First-principles data

compound & symmetry & case & functional & remark & result \\
\hline
Si & Fd$\bar{3}$m, #227 & ordered alloy formed by replacing 1 out of every 16 Si atoms with B, electrically neutral F$\bar{4}$3m cell of Si$_{15}$B, shear loading along [11$\bar{2}$] on (111), fully relaxed apart from the imposed shear & r2SCAN & - & ε$_{⊥}$ (normal to the slip plane) at shear strain γ = 42% 1.2 % \\
InP & F-43m & ordered alloy with Ga on 1 of 8 In sites, neutral In7GaP8 cell of symmetry F-43m, in shear on (111) along [11-2], other stresses relaxed & r2SCAN & - & ε$_{⊥}$ (normal to the slip plane) at shear strain γ = 1.4% 0.0 %; ε$_{⊥}$ (normal to the slip plane) at shear strain γ = 3.5% 0.0 %; ε$_{⊥}$ (normal to the slip plane) at shear strain γ = 7% 0.0 %; ε$_{⊥}$ (normal to the slip plane) at shear strain γ = 10.5% 0.0 %; ε$_{⊥}$ (normal to the slip plane) at shear strain γ = 14% 0.0 %; ε$_{⊥}$ (normal to the slip plane) at shear strain γ = 17.5% -0.2 % \\
GaN & P63mc & wurtzite structure, under a constant hydrostatic tension of 2 GPa, in shear on (0001) along [1-100], other stresses relaxed, stress and strain counted from the hydrostatic state & r2SCAN & - & ε$_{⊥}$ (normal to the slip plane) at shear strain γ = 1.4% 0.0 %; ε$_{⊥}$ (normal to the slip plane) at shear strain γ = 3.5% 0.0 %; ε$_{⊥}$ (normal to the slip plane) at shear strain γ = 7% 0.1 %; ε$_{⊥}$ (normal to the slip plane) at shear strain γ = 10.5% 0.2 %; ε$_{⊥}$ (normal to the slip plane) at shear strain γ = 14% 0.3 %; ε$_{⊥}$ (normal to the slip plane) at shear strain γ = 17.5% 0.5 % \\
cubic AsGa & F$\bar{4}$3m, #216 & (111)[11$\bar{2}$] shear loading, all other σ$_{ij}$ = 0 & r2SCAN & - & ε$_{⊥}$ (normal to the slip plane) at shear strain γ = 21% 0.2 %; ε$_{⊥}$ (normal to the slip plane) at shear strain γ = 24.5% 0.0 %; ε$_{⊥}$ (normal to the slip plane) at shear strain γ = 28% -0.1 %; ε$_{⊥}$ (normal to the slip plane) at shear strain γ = 31.5% -0.4 %; ε$_{⊥}$ (normal to the slip plane) at shear strain γ = 35% -0.7 %; ε$_{⊥}$ (normal to the slip plane) at shear strain γ = 38.5% -1.1 % \\
cubic Ge & Fd$\bar{3}$m, #227 & (110) biaxial tension, equal in-plane strains, zero out-of-plane normal stress & r2SCAN & - & strain along the plane normal under 0.8% biaxial strain -0.3 %; strain along the plane normal under 2% biaxial strain -0.7 %; strain along the plane normal under 4% biaxial strain -1.3 %; strain along the plane normal under 6% biaxial strain -1.8 %; strain along the plane normal under 8% biaxial strain -2.3 %; strain along the plane normal under 10% biaxial strain -2.7 % \\
cubic Ta & Im$\bar{3}$m, #229 & (110)[001] shear loading, all other σ$_{ij}$ = 0 & r2SCAN & past the first instability in r2SCAN & ε$_{⊥}$ (normal to the slip plane) at shear strain γ = 17.5% 2.1 %; ε$_{⊥}$ (normal to the slip plane) at shear strain γ = 21% 3.5 %; ε$_{⊥}$ (normal to the slip plane) at shear strain γ = 24.5% 5.0 %; ε$_{⊥}$ (normal to the slip plane) at shear strain γ = 28% 6.8 %; ε$_{⊥}$ (normal to the slip plane) at shear strain γ = 31.5% 8.9 %; ε$_{⊥}$ (normal to the slip plane) at shear strain γ = 35% 10.5 % \\
cubic CSi & F$\bar{4}$3m, #216 & (111)[1$\bar{1}$0] shear loading, all other σ$_{ij}$ = 0 & r2SCAN & - & ε$_{⊥}$ (normal to the slip plane) at shear strain γ = 42% -0.6 % \\